Within PET-MAD-S 1.6 (machine-learned potential), NbIr<sub>3</sub> (Pm-3m) is found to have a polycrystalline longitudinal elastic wave velocity v<sub>l</sub> of 5.344 km s⁻¹, a v<sub>t</sub> (polycrystal) of 3.259 km s⁻¹ and a θ<sub>D</sub> from the mean sound velocity of 436.1 K.